Simulation summary

transition-state theory on r2SCAN-D4//PBE0-D3(BJ) run on gas-phase reaction Sr(NMe2)2 → SrH(NMe2) + MeN=CH2 (remark: not checked against measurements; the saddle lies below the separated products) finished: log10 of the high-pressure rate constant in s⁻¹ (200 °C) = 0.4, log10 of the high-pressure rate constant in s⁻¹ (300 °C) = 3.7, log10 of the high-pressure rate constant in s⁻¹ (400 °C) = 6.1
CCSD(T)//ωB97X-D3(BJ) run on loss of F⁻ from MgF(NH2) on gas-phase electron attachment to leave neutral Mg(NH2) (remark: not checked against measurements) finished: thermochemical threshold energy at 0 K = 2.80 eV
PBEsol + transition-state theory with r2SCAN vibrations run on PdSi (palladium monosilicide) in No. 62, silicon self-interstitial (remark: the same calculation in r2SCAN missed its lab check on diffusion in compounds; its lowest form is Si on Pd's site plus Pd interstitial; a lower path may exist) finished: log10 of the defect's own diffusion coefficient in cm²/s at 300 °C (along a) = -9.1
HSE06 ΔSCF on r2SCAN+rVV10 geometries run on clean Si(100)-p(2×2) with buckled dimers, C atom (in C4H10Al; bonded to 2 H, C and Al; one of 2 alike) of reacted AlEt3 (split into C4H10Al (on Si) and C2H5 (on Si)), adsorption density 0.85 nm⁻² (remark: its lab check passed, but had no case like this; other products may be lower) finished: core-level C 1s binding energy (from the vacuum level of the adsorbate-free surface, calibrated to one measured line) = 288.12 eV
ωB97M-V//r2SCAN+rVV10 run on CdF2(111) surface, reaction Cd* + 2 F* + 2 Hhfac(g) → Cd vacancy + Cd(hfac)2(g) + 2 HF(g) at a top Cd atom (originally bonded to 7 F), 1.50 nm² supercell (remark: r2SCAN+rVV10 missed its lab check on which materials etch) finished: overall reaction energy per atom removed = 3.48 eV
HISS run on complex of one oxygen vacancy and 2 hydrogen atoms near the a-Al2O3/a-InGaZn4O7 interface, 0.2 angstroms inside the InGaZn4O7 (amorphous) from interface 2 (remark: one site in one model; one charge is only metastable; includes a wider rearrangement of the stack; the same calculation in HSE06 missed its lab check) finished: transition level above valence band of amorphous InGaZn4O7 (+2/+1) = 4.50 eV, transition level above valence band of amorphous InGaZn4O7 (+2/0) = 3.52 eV
rev-vdW-DF2//r2SCAN+rVV10 run on model SiOCH: methylated a-SiO2, 2.8 Si-CH3 nm⁻², 1.4 OH nm⁻², reaction [C4H10O3Si]H* + RuO4 → [C4H10O3Si]ORuO2(OH)* at a full inhibitor layer of butyltrihydroxysilane (bound by Si(nBu)(OH)3 → SiC4H11O3* + H*; 2.8 per nm²), surface cell area 1.45 nm² (remark: not checked against measurements; an unconfirmed saddle; one patch of a glass that a learned potential made; the slab may have a lower form) finished: transition-state energy (relative to the separated reactants) = 0.56 eV, activation barrier (from the adsorbed state) = 0.98 eV
HSE run on an O vacancy near the interface of orthorhombic Hf0.5Zr0.5O2(100) on amorphous SiO2, 4.6 Å into the amorphous SiO2 from interface 2, at a site bonded to 2 Si (remark: one site in one model; a metastable level; this method missed its lab check) finished: transition level above valence band of orthorhombic Hf0.5Zr0.5O2 (+1/0) = 0.71 eV, transition level below conduction band of orthorhombic Hf0.5Zr0.5O2 (+1/0) = 4.86 eV, transition level above valence band of amorphous SiO2 (+1/0) = 1.27 eV, transition level below conduction band of amorphous SiO2 (+1/0) = 6.20 eV
transition-state theory on rev-vdW-DF2//r2SCAN+rVV10 run on clean TiN(100) surface, reaction Ru(tmm)(CO)3 → Ru(tmm)(CO)2* + CO* (Ru(tmm)(CO)3 = tricarbonyl(trimethylenemethane)ruthenium) at a full inhibitor layer of trimethoxy(propyl)silane (bound by Si(nPr)(OMe)3 → SiC5H13O2* + CH3O*; 1.7 per nm²), less one molecule per cell,, cell footprint 1.78 nm², gas pressure set to 10 Pa (remark: not checked against measurements; with estimated vibrations) finished: Arrhenius activation energy of the reaction from the adsorbed state (250 °C) = 0.96 eV, log10 of the rate constant of the reaction from the adsorbed state in s⁻¹ (250 °C) = 3.8, log10 of the reverse rate constant in s⁻¹ (250 °C) = 9.2, log10 of the forward rate per site in s⁻¹, ignoring the reverse reaction (250 °C) = 0.0
rev-vdW-DF2 run on the reaction CH2OH* → CHOH* + H* on Ir(211) (remark: this method missed its lab check; no saddle, as the path falls straight to the products) finished: energy of the proposed path's top above the adsorbed reactant = 0.19 eV
r2SCAN+rVV10 run on MoSe2(bottom)/WSe2(middle)/MoSe2(top) trilayer in AbA BaB AbA registry, atomic planes listed from the bottom, A/B/C for anions, layers strained to share one in-plane unit cell (remark: not checked against measurements) finished: valence band maximum relative to the vacuum above (at Γ) = -5.201 eV, share of the valence band maximum on layer 1 from the bottom = 18 %, share of the valence band maximum on layer 2 from the bottom = 65 %, share of the valence band maximum on layer 3 from the bottom = 18 %, conduction band minimum relative to the vacuum above (at K) = -4.001 eV, share of the conduction band minimum on layer 1 from the bottom = 50 %
GGA-PBEsol run on 4H-SiC(0001), with one OH on each top Si atom, band of the O-H stretch of hydrogen-bonded OH bonded to Si (one mode per cell) at the reacting site after the step O-H* + SiMe3(NMe2) → O-SiMe3* + HNMe2, 1.0 nm² cell (remark: not checked against measurements; an idealized termination; the product may have lower forms; rough, from few k-points) finished: infrared intensity (per cell, summed over both in-plane directions) = 340 km/mol